{"formula": "gas-phase electron-impact dissociative ionization Ti(OH)₃ + e⁻ → OH⁺ + Ti(OH)₂ + 2e⁻", "xc": "PBE0-D3(BJ)//ωB97X-D3(BJ)", "remark": "not checked against measurements", "0 K thermochemical threshold energy [eV]": 17.92}
{"formula": "the gas-phase dissociative electron attachment e⁻ + CBr2I2 → CBrI2⁻ + Br", "xc": "CCSD(T)//ωB97X-D3(BJ)", "remark": "not checked against measurements", "0 K thermochemical threshold energy [eV]": -0.26}
{"formula": "the gas-phase dissociative ionization e⁻ + Nb(SH) → Nb + SH⁺ + 2 e⁻", "xc": "ωB97M-V//ωB97X-D3(BJ)", "remark": "not checked against measurements", "0 K thermochemical threshold energy [eV]": 13.90}
{"formula": "gas-phase dissociative electron attachment e⁻ + AlMe2(NEtMe) → AlMe(NEtMe) + CH3⁻", "xc": "r2SCAN-D4//ωB97X-D3(BJ)", "remark": "not checked against measurements", "0 K thermochemical threshold energy [eV]": 3.41}
{"formula": "gas-phase dissociative ionization e⁻ + InMe2(NEt2) → InMe2 + NEt2⁺ (rearranged) + 2 e⁻", "xc": "PBE0-D3(BJ)//ωB97X-D3(BJ)", "remark": "not checked against measurements", "0 K thermochemical threshold energy [eV]": 7.66}
{"formula": "gas-phase ion-pair formation e⁻ + In(NMe2)2 → In(NMe2)⁺ + NMe2⁻ + e⁻", "xc": "ωB97M-V//ωB97X-D3(BJ)", "remark": "not checked against measurements", "0 K thermochemical threshold energy [eV]": 6.97}
{"formula": "gas-phase ion-pair formation e⁻ + GaMe2(CH2tBu) → GaMe2⁻ + CH2tBu⁺ (rearranged) + e⁻", "xc": "r2SCAN-D4//ωB97X-D3(BJ)", "remark": "not checked against measurements", "0 K thermochemical threshold energy [eV]": 8.44}
{"formula": "gas-phase dissociative ionization e⁻ + AuMe(CNMe) → AuMe⁺ + CNMe + 2 e⁻", "case": "CNMe: methyl isocyanide", "xc": "PBE0-D3(BJ)//ωB97X-D3(BJ)", "remark": "not checked against measurements", "0 K thermochemical threshold energy [eV]": 11.26}
{"formula": "the gas-phase dissociative electron attachment e⁻ + AlCl2 → AlCl + Cl⁻", "xc": "CCSD(T)//ωB97X-D3(BJ)", "remark": "not checked against measurements", "0 K thermochemical threshold energy [eV]": -0.57}
{"formula": "dissociative electron ionisation of an isolated MoCl₃I molecule into MoCl₂I⁺, atomic chlorine and 2 outgoing electrons", "xc": "ωB97M-V//ωB97X-D3(BJ)", "remark": "not checked against measurements", "0 K thermochemical threshold energy [eV]": 12.19}
{"formula": "ionizing collision of an electron with a free CF molecule yielding C + F⁺ + 2e", "xc": "ωB97M-V//ωB97X-D3(BJ)", "remark": "not checked against measurements", "0 K thermochemical threshold energy [eV]": 23.17}
{"formula": "dissociation of an isolated SnH₂(NH₃) molecule into SnH(NH₃) and H⁻ upon capture of a free electron", "xc": "PBE0-D3(BJ)//ωB97X-D3(BJ)", "remark": "not checked against measurements", "0 K thermochemical threshold energy [eV]": 2.07}
{"formula": "gas-phase negative ion formation via e⁻ + IrF₂(NH₂) → IrF(NH₂)⁻ + F", "xc": "ωB97M-V//ωB97X-D3(BJ)", "remark": "not checked against measurements", "0 K thermochemical threshold energy [eV]": 1.85}
{"formula": "the gas-phase dissociative ionization e⁻ + SnF3I → SnF3 + I⁺ + 2 e⁻", "xc": "ωB97M-V//ωB97X-D3(BJ)", "remark": "not checked against measurements", "0 K thermochemical threshold energy [eV]": 12.71}
{"formula": "dissociation of an isolated RuOF₂ molecule into RuOF and F⁻ upon capture of a free electron", "xc": "r2SCAN-D4//ωB97X-D3(BJ)", "remark": "not checked against measurements; a ground state's spin is unsure", "0 K thermochemical threshold energy [eV]": 1.26}
{"formula": "the gas-phase dissociative electron attachment e⁻ + TiMeF → TiMe + F⁻", "xc": "PBE0-D3(BJ)//ωB97X-D3(BJ)", "remark": "not checked against measurements", "0 K thermochemical threshold energy [eV]": 3.01}